Computed values

Calculations on a neutral O vacancy (site 3 of 3) in Sc6O5 (C2/m) (33-atom cell, O-rich) with HSE06 (remark: doubtful: it includes the strain energy of another functional's geometry) yield a defect formation energy of 5.68 eV.

With r2SCAN, we obtain for a neutral sulfur vacancy defect in Ti2S3 (P-31c) (40-atom supercell, Ti-rich conditions) (remark: doubtful: it includes the strain energy of another functional's geometry) a defect formation energy of 1.02 eV.

With vdW-DF-C09, we obtain for a neutral fluorine vacancy defect (site 2 of 3) in MnMoF5 (C2/c) (28-site supercell, all Δμ = 0 relative to the elemental phases) (remark: doubtful: it includes the strain energy of another functional's geometry) a defect formation energy of 5.09 eV.

Calculations on a neutral copper-on-magnesium antisite defect in Cu2MgGeSe4 (I-42m) (32-site supercell, all Δμ = 0 relative to the elemental phases) with r2SCAN+D3(BJ) yield a defect formation energy of 2.36 eV.

Calculations on a neutral gallium vacancy defect (site 4 of 4) in ordered In0.5Ga0.5P0.5As0.5 (R3m) (48-site supercell, all Δμ = 0 relative to the elemental phases) with PBEsol (remark: doubtful) yield a defect formation energy of 3.41 eV.

Calculations on a neutral Te vacancy in SnSTe (Imma) (36-atom cell, from the pure elements) with PBEsol yield a defect formation energy of 0.66 eV.

Calculations on a neutral tungsten-on-tin antisite defect (next to 5 S and 1 Se) in Sn3WS5Se3 (Cm) (24-site supercell, all Δμ = 0 relative to the elemental phases) with r2SCAN yield a defect formation energy of -0.63 eV.

Calculations on a neutral sulfur vacancy defect in ordered MgS0.25Te0.75 (Pmm2) (32-site supercell, all Δμ = 0 relative to the elemental phases) with MS1 (remark: doubtful: it includes the strain energy of another functional's geometry) yield a defect formation energy of 4.45 eV.

Calculations on a neutral gallium vacancy defect (site 4 of 4) in ordered In0.375Ga0.5Al0.125Sb (Cm) (48-site supercell, all Δμ = 0 relative to the elemental phases) with r2SCAN+rVV10 (remark: doubtful: it includes the strain energy of another functional's geometry) yield a defect formation energy of 2.61 eV.

Calculations on a neutral Pd interstitial in La2IrPd3Ga4 (P-4m2) (30-atom cell, from the pure elements) with HSE06 (remark: doubtful: it includes the strain energy of another functional's geometry) yield a defect formation energy of 0.32 eV.

With N12, we obtain for a neutral zinc-on-magnesium antisite defect (4-fold site) in Zn4Mg2S5Te (P3) (36-site supercell, all Δμ = 0 relative to the elemental phases) (remark: doubtful: it includes the strain energy of another functional's geometry) a defect formation energy of 1.07 eV.

Calculations on a neutral oxygen vacancy defect in LiO (P4_2/mnm) (32-atom supercell, Li-rich conditions) with HSE06 (remark: doubtful: it includes the strain energy of another functional's geometry) yield a defect formation energy of -2.12 eV.

With r2SCAN, we obtain for neutral oxygen at an interstitial site in Tl5LaS4 (P-1) (30-site supercell, all Δμ = 0 relative to the elemental phases) a defect formation energy of -0.35 eV.

With HSE06, we obtain for a neutral arsenic vacancy defect (next to 3 Co, 1 Pd and 4 Ti) in Pd2Co2Ti3As4 (Pm) (33-site supercell, all Δμ = 0 relative to the elemental phases) (remark: doubtful: it includes the strain energy of another functional's geometry) a defect formation energy of 0.89 eV.

With r2SCAN, we obtain for a neutral scandium vacancy defect (12-fold site) in PtSc6Te2 (P31m) (27-site supercell, all Δμ = 0 relative to the elemental phases) a defect formation energy of 1.62 eV.

With HSE06, we obtain for a neutral nitrogen vacancy defect (site 2 of 2) in In6N2PAs3 (P1) (24-site supercell, all Δμ = 0 relative to the elemental phases) (remark: doubtful: it includes the strain energy of another functional's geometry) a defect formation energy of 0.45 eV.

With PBEsol, we obtain for a neutral magnesium vacancy defect (next to 1 Ca, 5 Mg and 4 Rh) in Rh4Mg8Ca (C2/m) (26-site supercell, all Δμ = 0 relative to the elemental phases) a defect formation energy of 0.95 eV.

Calculations on a neutral calcium vacancy defect (4-fold site) in Zn2Ca3Sr2 (P-1) (35-site supercell, all Δμ = 0 relative to the elemental phases) with PBEsol yield a defect formation energy of 1.17 eV.

With PET-OMat-S (machine-learned potential), we obtain for a neutral P vacancy in Sc2Rh5P2 (P4/mmm) (36-atom cell, from the pure elements) a defect formation energy of 2.94 eV.

Calculations on a neutral Au vacancy in Ta2Ir2Au (P4/mbm) (30-atom cell, from the pure elements) with HSE06 (remark: doubtful: it includes the strain energy of another functional's geometry) yield a defect formation energy of 1.92 eV.

With PET-OMat-S (machine-learned potential), we obtain for a neutral nickel vacancy defect (site 1 of 2) in Ni6RhFe (P-6m2) (24-site supercell, all Δμ = 0 relative to the elemental phases) a defect formation energy of 1.48 eV.

Calculations on a neutral palladium-on-gallium antisite defect (5-fold site) in Ga3Pd4Y2Ge (P-4m2) (30-site supercell, all Δμ = 0 relative to the elemental phases) with PET-OMat-S (machine-learned potential) yield a defect formation energy of 0.93 eV.

With PBEsol, we obtain for a neutral tellurium-on-bismuth antisite defect (site 2 of 2) in Bi5Ba8Te (I-4) (28-site supercell, all Δμ = 0 relative to the elemental phases) a defect formation energy of -1.95 eV.

Calculations on a neutral tellurium self-interstitial in BiSn2Sb3Te8 (Cm) (42-site supercell, all Δμ = 0 relative to the elemental phases) with optB88-vdW (remark: doubtful: it includes the strain energy of another functional's geometry) yield a defect formation energy of 1.73 eV.